First-principles data

Compound & Symmetry & Functional & Result \\
\hline
CuScS$_2$ & #156 & derived from DFT (r²SCAN) & E$_g$ (r2SCAN starting point of G0W0) 1.17 eV \\
Co$_3$NiAlSi$_3$ & #4 & r²SCAN & incompressibility 222 GPa \\
TaNiB & #59 & PBEsol+DMFT at 600 K with a fixed double counting, paramagnetic & DMFT spectral gap in the paramagnetic state 0.0 eV; mass enhancement m*/m from DFT+DMFT 1.13; electronic specific heat coefficient γ per formula unit from dynamical mean-field theory 3.1 mJ/(mol K²); largest instantaneous local magnetic moment along one axis from DMFT 1.08 μ_B; max. long-lived local moment m$_z$ (DMFT, PM phase) 0.06 μ_B \\
Mn$_2$FeP & #47 & r²SCAN & crystallographic density D$_x$ 6.60 g/cm^3; decomposition energy (negative if stable) 173 meV atom⁻¹; cohesive energy (E$_{coh}$) 3.87 eV per atom; density of states at the Fermi level 0.32 per eV per atom \\